compound	symmetry	functional	result	observed
ReMgLi4O6	#5	r2SCAN shifted to the HSE06 gap	long-wavelength limit of the optical refractive index n∞ 2.22; high-frequency dielectric constant 4.93; Δn(λ → ∞) 0.325; refractive-index anisotropy at 589 nm 1.982; photon energy at which the direct absorption coefficient reaches 1 μm⁻¹ 1.75 eV; calculated absorption onset energy minus bandgap 0.06 eV	-
K2PdSb2	Cmcm	r2SCAN+rVV10 shifted to the HSE06 gap	long-wavelength limit of the optical refractive index n∞ 3.21; high-frequency dielectric constant 10.3; real refractive index (589 nm) 3.95; Δn(λ → ∞) 0.395; refractive-index anisotropy at 589 nm 1.495; photon energy at which the direct absorption coefficient reaches 1 μm⁻¹ 1.60 eV	-
MgLiKS2	#12	r2SCAN shifted to the HSE06 gap	long-wavelength limit of the optical refractive index n∞ 1.86; high-frequency dielectric constant 3.47; real refractive index (589 nm) 1.92; Δn(λ → ∞) 0.007; refractive-index anisotropy at 589 nm 0.008; Abbe number 23	-
AmScO3	#62	r2SCAN shifted to the HSE06 gap	long-wavelength limit of the optical refractive index n∞ 2.15; high-frequency dielectric constant 4.60; real refractive index (589 nm) 2.24; Δn(λ → ∞) 0.073; refractive-index anisotropy at 589 nm 0.115; Abbe number 11	-
PaLiCSe	#166	r2SCAN shifted to the HSE06 gap	long-wavelength limit of the optical refractive index n∞ 3.16; high-frequency dielectric constant 9.96; real refractive index (589 nm) 3.62; Δn(λ → ∞) 0.128; refractive-index anisotropy at 589 nm 0.423; photon energy at which the direct absorption coefficient reaches 1 μm⁻¹ 1.74 eV	-
VZnBi2O6	#8	r2SCAN+U shifted to the HSE06 gap	long-wavelength limit of the optical refractive index n∞ 2.26; high-frequency dielectric constant 5.12; real refractive index (589 nm) 2.34; Δn(λ → ∞) 0.078; refractive-index anisotropy at 589 nm 0.097; photon energy at which the direct absorption coefficient reaches 1 μm⁻¹ 3.19 eV	-
Sc5LiS8	#216	r2SCAN shifted to the HSE06 gap	long-wavelength limit of the optical refractive index n∞ 2.42; high-frequency dielectric constant 5.84; real refractive index (589 nm) 2.58; Abbe number 11; photon energy at which the direct absorption coefficient reaches 1 μm⁻¹ 3.25 eV; calculated absorption onset energy minus bandgap 0.48 eV	-
C4H4N6S4Zn	P212121	r2SCAN+rVV10 shifted to the HSE06 gap	long-wavelength limit of the optical refractive index n∞ 1.97; high-frequency dielectric constant 3.90; real refractive index (589 nm) 2.04; Δn(λ → ∞) 0.080; refractive-index anisotropy at 589 nm 0.102; Abbe number 21	-
Ge7Si25	P1	r2SCAN shifted to the HSE06 gap	long-wavelength limit of the optical refractive index n∞ 3.40; high-frequency dielectric constant 11.6; real refractive index (589 nm) 3.89; Δn(λ → ∞) 0.007; refractive-index anisotropy at 589 nm 0.017; photon energy at which the direct absorption coefficient reaches 1 μm⁻¹ 2.55 eV	-
Sr2GaSbO6	P21/c	r2SCAN shifted to the HSE06 gap	long-wavelength limit of the optical refractive index n∞ 1.93; high-frequency dielectric constant 3.72; real refractive index (589 nm) 1.97; Δn(λ → ∞) 0.011; refractive-index anisotropy at 589 nm 0.012; Abbe number 34	-
Li5NiOF5	P4/mmm	r2SCAN+U shifted to the HSE06 gap	long-wavelength limit of the optical refractive index n∞ 1.54; high-frequency dielectric constant 2.37; real refractive index (589 nm) 1.56; Δn(λ → ∞) 0.084; refractive-index anisotropy at 589 nm 0.096; Abbe number 48	-
K2RbOBr	#123	r2SCAN+rVV10 shifted to the HSE06 gap	long-wavelength limit of the optical refractive index n∞ 1.65; high-frequency dielectric constant 2.73; real refractive index (589 nm) 1.76; Δn(λ → ∞) 0.022; refractive-index anisotropy at 589 nm 0.024; photon energy at which the direct absorption coefficient reaches 1 μm⁻¹ 2.04 eV	-
In2MnI8	#12	r2SCAN+U+rVV10 shifted to the HSE06 gap	long-wavelength limit of the optical refractive index n∞ 2.14; high-frequency dielectric constant 4.58; real refractive index (589 nm) 2.27; Δn(λ → ∞) 0.120; refractive-index anisotropy at 589 nm 0.146; photon energy at which the direct absorption coefficient reaches 1 μm⁻¹ 2.65 eV	-
C2H3N3O4SZn	P-1	r2SCAN+rVV10 shifted to the HSE06 gap	long-wavelength limit of the optical refractive index n∞ 1.65; high-frequency dielectric constant 2.74; real refractive index (589 nm) 1.67; Δn(λ → ∞) 0.123; refractive-index anisotropy at 589 nm 0.129; Abbe number 59	-
Li4ZnFeO6	C2	r2SCAN+U shifted to the HSE06 gap	long-wavelength limit of the optical refractive index n∞ 3.10; high-frequency dielectric constant 9.60; real refractive index (589 nm) 2.30; Δn(λ → ∞) 0.885; refractive-index anisotropy at 589 nm 0.565; photon energy at which the direct absorption coefficient reaches 1 μm⁻¹ 1.16 eV	-
VZnO3	#2	r2SCAN+U shifted to the HSE06 gap	long-wavelength limit of the optical refractive index n∞ 1.94; high-frequency dielectric constant 3.76; real refractive index (589 nm) 1.99; Δn(λ → ∞) 0.203; refractive-index anisotropy at 589 nm 0.225; Abbe number 21	-
Ac2CeK3Se6	#12	r2SCAN+rVV10 shifted to the HSE06 gap	long-wavelength limit of the optical refractive index n∞ 2.01; high-frequency dielectric constant 4.06; real refractive index (589 nm) 2.07; Δn(λ → ∞) 0.087; refractive-index anisotropy at 589 nm 0.099; Abbe number 27	-
TlLiTe2	#122	r2SCAN+rVV10 shifted to the HSE06 gap	long-wavelength limit of the optical refractive index n∞ 2.95; high-frequency dielectric constant 8.71; real refractive index (589 nm) 4.19; Δn(λ → ∞) 0.015; refractive-index anisotropy at 589 nm 0.252; photon energy at which the direct absorption coefficient reaches 1 μm⁻¹ 1.47 eV	-
C5H12BrNO	P21/m	r2SCAN+rVV10 shifted to the HSE06 gap	long-wavelength limit of the optical refractive index n∞ 1.60; high-frequency dielectric constant 2.55; real refractive index (589 nm) 1.61; Δn(λ → ∞) 0.035; refractive-index anisotropy at 589 nm 0.038; Abbe number 51	-
TiLiCs2Cl6	#71	r2SCAN+U+rVV10 shifted to the HSE06 gap	long-wavelength limit of the optical refractive index n∞ 1.79; high-frequency dielectric constant 3.20; real refractive index (589 nm) 1.82; photon energy at which the direct absorption coefficient reaches 1 μm⁻¹ 2.89 eV; calculated absorption onset energy minus bandgap 0.33 eV; photon energy at which the direct absorption coefficient reaches 10 μm⁻¹ 4.63 eV	-
Mo4Co5Na2O16Cl4	#2	r2SCAN+U shifted to the HSE06 gap	long-wavelength limit of the optical refractive index n∞ 1.99; high-frequency dielectric constant 3.97; real refractive index (589 nm) 2.05; Δn(λ → ∞) 0.006; refractive-index anisotropy at 589 nm 0.004; Abbe number 21	-
C14H14Mn2N2O16P2	#2	r2SCAN+rVV10 shifted to the HSE06 gap	long-wavelength limit of the optical refractive index n∞ 1.69; high-frequency dielectric constant 2.85; real refractive index (589 nm) 1.72; Δn(λ → ∞) 0.282; refractive-index anisotropy at 589 nm 0.295; photon energy at which the direct absorption coefficient reaches 1 μm⁻¹ 4.20 eV	-
Mn4NiO8	#12	r2SCAN+U shifted to the HSE06 gap	long-wavelength limit of the optical refractive index n∞ 2.25; high-frequency dielectric constant 5.08; real refractive index (589 nm) 2.36; Δn(λ → ∞) 0.332; refractive-index anisotropy at 589 nm 0.378; Abbe number 15	-
C4H6N6O	Cc	r2SCAN+rVV10 shifted to the HSE06 gap	long-wavelength limit of the optical refractive index n∞ 1.72; high-frequency dielectric constant 2.94; real refractive index (589 nm) 1.74; Δn(λ → ∞) 0.207; refractive-index anisotropy at 589 nm 0.222; Abbe number 35	-
LaNa3P2	#164	r2SCAN shifted to the HSE06 gap	long-wavelength limit of the optical refractive index n∞ 2.85; high-frequency dielectric constant 8.15; real refractive index (589 nm) 3.71; Δn(λ → ∞) 0.138; refractive-index anisotropy at 589 nm 0.230; photon energy at which the direct absorption coefficient reaches 1 μm⁻¹ 2.18 eV	-
PuNH	#216	r2SCAN shifted to the HSE06 gap	long-wavelength limit of the optical refractive index n∞ 3.89; high-frequency dielectric constant 15.1; real refractive index (589 nm) 2.59; photon energy at which the direct absorption coefficient reaches 1 μm⁻¹ 0.69 eV; calculated absorption onset energy minus bandgap 0.16 eV; photon energy at which the direct absorption coefficient reaches 10 μm⁻¹ 0.91 eV	-
UTlO3F	#11	r2SCAN shifted to the HSE06 gap	long-wavelength limit of the optical refractive index n∞ 2.07; high-frequency dielectric constant 4.29; real refractive index (589 nm) 2.14; Δn(λ → ∞) 0.152; refractive-index anisotropy at 589 nm 0.136; Abbe number 20	-
β′-As2Te3	#11	r2SCAN+rVV10 shifted to the HSE06 gap	long-wavelength limit of the optical refractive index n∞ 6.42; high-frequency dielectric constant 41.2; real refractive index (589 nm) 5.88; Δn(λ → ∞) 0.785; refractive-index anisotropy at 589 nm 1.648; photon energy at which the direct absorption coefficient reaches 1 μm⁻¹ 0.76 eV	As2Te3 (phase not stated): refractive index = 3.8 (film, wavelength 1-8 um)
In2HfI2Cl4	C2/m	r2SCAN+rVV10 shifted to the HSE06 gap	long-wavelength limit of the optical refractive index n∞ 2.16; high-frequency dielectric constant 4.67; real refractive index (589 nm) 2.28; Δn(λ → ∞) 0.240; refractive-index anisotropy at 589 nm 0.310; Abbe number 12	-
GdCsO2	#166	r2SCAN shifted to the HSE06 gap	long-wavelength limit of the optical refractive index n∞ 1.93; high-frequency dielectric constant 3.74; real refractive index (589 nm) 1.97; Δn(λ → ∞) 0.058; refractive-index anisotropy at 589 nm 0.061; Abbe number 36	-
NaTl2PuI6	R3	r2SCAN+rVV10 shifted to the HSE06 gap	long-wavelength limit of the optical refractive index n∞ 1.98; high-frequency dielectric constant 3.93; real refractive index (589 nm) 2.04; Δn(λ → ∞) 0.040; refractive-index anisotropy at 589 nm 0.045; Abbe number 21	-
AgGdSeS	#4	r2SCAN shifted to the HSE06 gap	long-wavelength limit of the optical refractive index n∞ 2.68; high-frequency dielectric constant 7.20; real refractive index (589 nm) 2.98; Δn(λ → ∞) 0.090; refractive-index anisotropy at 589 nm 0.085; photon energy at which the direct absorption coefficient reaches 1 μm⁻¹ 2.46 eV	-